With r²SCAN, we obtain for rhombohedral potassium hexahydroxostannate(IV) (K2Sn(OH)6) (space group R-3, #148) an average on-site IFC (K) of 43 N/m, an average on-site IFC (Sn) of 457 N/m, an average on-site IFC (O) of 357 N/m and an average on-site IFC (H) of 260 N/m.
Calculations on monoclinic rhodium bromide (RhBr3) (space group C2/m, #12) with r2SCAN+rVV10 yield an average on-site IFC (Rh) of 273 N/m and an average on-site IFC (Br) of 108 N/m.
Calculations on α-vanadium hemicarbide with r²SCAN yield an average on-site IFC (V) of 261 N/m and an average on-site IFC (C) of 302 N/m.
Calculations on orthorhombic Ga4SrO7 (space group Pmn2_1, #31) with r²SCAN yield an average on-site IFC (Sr) of 66 N/m, an average on-site IFC (Ga) of 390 N/m and an average on-site IFC (O) of 251 N/m.
With r²SCAN, we obtain for cubic Sm3RbF10 (space group Fm-3m, #225) an average on-site IFC (Rb) of 33 N/m, an average on-site IFC (Sm) of 279 N/m and an average on-site IFC (F) of 97 N/m.
Calculations on Ce2Ac2O7 (space group Fd-3m) with r²SCAN yield an average on-site IFC (Ce) of 287 N/m, an average on-site IFC (Ac) of 169 N/m and an average on-site IFC (O) of 118 N/m.
With r²SCAN, we obtain for orthorhombic Ag2BaSiS4 (space group I222, #23) an average on-site IFC (Ag) of 48 N/m, an average on-site IFC (Ba) of 60 N/m, an average on-site IFC (Si) of 295 N/m and an average on-site IFC (S) of 135 N/m.
With r2SCAN+rVV10, we obtain for orthorhombic tantalum(V) fluoride (TaF5) (space group Pnma, #62) an average on-site IFC (Ta) of 782 N/m and an average on-site IFC (F) of 182 N/m.